First-principles data

* free-standing (010) slab of polar orthorhombic (Pca21) ZrO2 with 5 cation layers, polar axis c, bare: r2SCAN+rVV10 (remark: this method missed its lab check; it may have no barrier to the lower form; only metastable) bulk-referenced out-of-plane strain between cation planes 1 and 2 (labeled from the higher-vacuum-level side) -1.4 %, bulk-referenced out-of-plane strain between cation planes 2 and 3 (labeled from the higher-vacuum-level side) 8.0 %, bulk-referenced out-of-plane strain between cation planes 3 and 4 (labeled from the higher-vacuum-level side) 0.1 %, bulk-referenced out-of-plane strain between cation planes 4 and 5 (labeled from the higher-vacuum-level side) -3.2 %
* intermetallic AuAl2 (Fm-3m), free-standing (110) slab, 1.49 nm thick,, 7 atomic layers, 300 K, current along [1-10]: RPBE on rescaled r2SCAN geometries (remark: not checked against measurements) ballistic conductance divided by width (G_b/W) 13.0 G₀/nm, Sharvin conductance per unit cross section G_Sh/A 0.669 ×10¹⁵ S/m², Sharvin conductance per unit area relative to the bulk value 0.958, (σ/τ)/(σ/τ)_bulk at equal constant τ 0.762
* alpha-Al2O3 (R-3c), Be-for-Al substitution, charge +1, spin 1, about C1 symmetry, nucleus: O with 4 Al at 1.87 to 2.03 Å, 2.48 Å from the atom with the most spin: hybrid DFT (HSE06) ¹⁷O principal hyperfine coupling constant (smallest in magnitude) 1.86 MHz, ¹⁷O principal hyperfine coupling constant (middle by magnitude) 1.89 MHz, ¹⁷O A-tensor eigenvalue of largest magnitude -30.1 MHz, core-polarization contribution to the ¹⁷O isotropic hyperfine coupling constant 8.79 MHz
* Sr interstitial in a-SiBCN with 8% H, charge +2, Fermi level at mid-gap, mean over cells' lowest sites: r2SCAN+rVV10 on r2SCAN geometries (remark: not checked against measurements; the glass is a bond-switching model; the guest binds to a flaw of the glass in some cells; the glass settled further in some cells) solution energy relative to bulk Sr -1.98 eV, solution energy relative to an isolated Sr atom -3.95 eV
* unsaturated Si bond (backing atoms Ge, Ge, O) in the vicinity of the boundary between HfO2/SiO2 and Si0.75Ge0.25(001) constrained to the Si in-plane lattice parameter, 0.4 Å into the Si0.75Ge0.25 from interface 4, the lower (001) face of Si0.75Ge0.25 against SiO2, total charge 0, reaction: Si-H + H2S → Si-SH + H2: r2SCAN+rVV10 (remark: one path at one site in one model; not checked against measurements) ΔE‡ (forward) 1.51 eV
* atomic I adsorbed on the Al-terminated (110) surface of D0₂₃ ZrAl3, 1.47 nm² cell: RPBE//rev-vdW-DF2 (remark: not checked against measurements; the surface itself rearranges; at best metastable in rev-vdW-DF2; may be far too high, as forms that rebuild the surface were set aside) average formation energy per adsorbate at a coverage of 7.5 nm⁻², relative to gas-phase I2 -0.89 eV
* Pca2₁ Hf0.5Zr0.5O2 with Sc on 9.38% and P on 9.38% of the cation sites, stress-free, one quasi-random Hf13Zr13Sc3P3O64 cell, single domain, axis 1 the long one and 3 along the polarization as counted from fluorite: r2SCAN+rVV10 (remark: not checked against measurements) elastic tensor component C11 290 GPa, elastic tensor component C22 320 GPa, elastic tensor component C33 335 GPa, elastic tensor component C23 143 GPa, elastic tensor component C13 102 GPa, elastic tensor component C12 122 GPa
* bare Ir(111), band of the Ir-H stretch of IrH bonded to 9 Ir (one mode per cell) at the reacting site before the step Br* + H* → HBr (earlier: HBr dissociates at a bond to H), 1.0 nm² cell: rev-vdW-DF2 (remark: not checked against measurements) per-cell infrared absorption intensity for light polarized normal to the surface 0.6 km/mol